Simulation summary

Within RPBE ΔSCF on r2SCAN+rVV10 geometries, a surface Ni atom (bonded to 4 Si, and to Cl of the adsorbate; 0.1 Å above the adsorbate-free surface's top heavy atom; one of 2 alike) beside intact adsorbed PCl3 on clean (010) face of orthorhombic NiSi (Pnma, shortest axis b) (at a coverage of 0.89/nm²) (remark: its lab check passed, but had no case like this; the thin slab distorts; the surface is metastable, as it has a lower form; at best metastable, as a reacted form is lower) is found to have a Ni 2p3/2 BE shift from the substrate signal of -0.77 eV.